First-principles data

With r²SCAN, we obtain for P on In's site in InAl3As4 [P-43m] (an ordered alloy) a Bader charge on P for defect charge state q = +2 of -0.10 e, a Bader charge on P for defect charge state q = +1 of -0.01 e, a Bader charge on P for defect charge state q = 0 of 0.06 e and a Bader charge on P for defect charge state q = -1 of -0.23 e. With r2SCAN+rVV10, we obtain for a neutral P atom on As's site in clean (110) surface of GaAs strained in-plane by +3.0% (1.44 nm² surface cell) a net atomic charge of P from Bader analysis, top layer of -0.80 e, a Bader charge of the P atom in the second atomic layer of -0.90 e, a QTAIM charge of the P atom in the third atomic layer of -0.89 e, a net atomic charge of P from Bader analysis, fourth atomic layer of -0.89 e and a Bader charge of the P atom in the sixth atomic layer of -0.89 e. With r²SCAN, we obtain for a phosphorus-for-oxygen substitution (P(O)) in HfZrO4 [#2] (at the 2i position of the ordered alloy, a site surrounded by 1 Hf, 2 Zr and 1 O atoms at 2.20 Å on average) a Bader charge on P for defect charge state q = +7 of 3.90 e.